| Crystal | Case | Method | Result |
|---|---|---|---|
| reactant complex of the gas-phase protolysis MoO2(acac)2 + HCOOH → MoO2(HCOO)(acac) + Hacac | singlet; Hacac: acetylacetone (enol), acac: acetylacetonate | ωB97X-D3(BJ) | distance between the H and O atoms that become bonded in the reaction 1.74 Å; MBO(H–O) for the bond formed during the reaction 0.06 |
| the transition state of the gas-phase protolysis Cu(dmap)2 + N2H4 → Cu(NH2NH)(dmap) + Hdmap | doublet path; Hdmap: 1-dimethylamino-2-propanol, dmap: 1-dimethylamino-2-propoxide | ωB97X-D3(BJ) | interatomic distance R(H-O) of the incipient bond 1.29 Å; Mayer's bond order for the nascent hydrogen-oxygen bond 0.45 |
| reactant complex of the gas-phase protolysis MoO2(acac)2 + N2H4 → MoO2(NH2NH)(acac) + Hacac | singlet; Hacac: acetylacetone (enol), acac: acetylacetonate | ωB97X-D3(BJ) | distance between the H and O atoms that become bonded in the reaction 2.33 Å; MBO(H–O) for the bond formed during the reaction 0.00 |
| the gas-phase silylation Ni(acac)2 + SiH2Cl2 → Ni(SiHCl2)(acac) + Hacac | Hacac: acetylacetone (enol), acac: acetylacetonate | ωB97X-D3(BJ) | new H–O bond length in the second product 1.01 Å; Mayer bond index for the H-O bond formed in the second product 0.86 |
| adduct Pt(acac)2·(CH3)3CNH2 preceding the gas-phase protolysis to Pt((CH3)3CNH)(acac) + Hacac | singlet; Hacac: acetylacetone (enol), acac: acetylacetonate | ωB97X-D3(BJ) | distance between the H and O atoms that become bonded in the reaction 1.96 Å; MBO(H–O) for the bond formed during the reaction 0.09 |
| transition state of the gas-phase reaction MoO2(acac)2 + cyclo[NHSiH2NHSiH2] → MoO2(cyclo[NSiH2NHSiH2])(acac) + Hacac | singlet path; second reactant: a molecular model of a silazane ring of two Si; surface modeled: silicon nitride; Hacac: acetylacetone (enol), acac: acetylacetonate | ωB97X-V | interatomic distance R(H-O) of the incipient bond 1.19 Å; Mayer's bond order for the nascent hydrogen-oxygen bond 0.58 |
| the reactant complex of the gas-phase protolysis Ru(acac)2(CO)2 + CH3CH(CH3)OH → Ru(CH3CH(CH3)O)(acac)(CO)2 + Hacac | singlet; Hacac: acetylacetone (enol), acac: acetylacetonate | ωB97X-D3(BJ) | distance between the H and O atoms that become bonded in the reaction 2.01 Å; MBO(H–O) for the bond formed during the reaction 0.03 |
| protolysis of Ir(acac)(cod) by H2O2 in the gas phase, giving Ir(OOH)(cod) and Hacac | Hacac: acetylacetone (enol), acac: acetylacetonate, cod: 1,5-cyclooctadiene | ωB97X-D3(BJ) | new H–O bond length in the second product 1.01 Å; Mayer bond index for the H-O bond formed in the second product 0.86 |
| product complex of the gas-phase protolysis Rh(hfac)(CO)2 + HI → RhI(CO)2 + Hhfac | singlet; Hhfac: hexafluoroacetylacetone (enol), hfac: hexafluoroacetylacetonate | ωB97X-D3(BJ) | distance between the H and O atoms that become bonded in the reaction 0.99 Å; MBO(H–O) for the bond formed during the reaction 0.88 |
| the transition state of the gas-phase protolysis Cu(acac)2 + HN(CH3)2 → Cu(N(CH3)2)(acac) + Hacac | doublet path; Hacac: acetylacetone (enol), acac: acetylacetonate | ωB97X-D3(BJ) | interatomic distance R(H-O) of the incipient bond 0.99 Å; Mayer's bond order for the nascent hydrogen-oxygen bond 0.89 |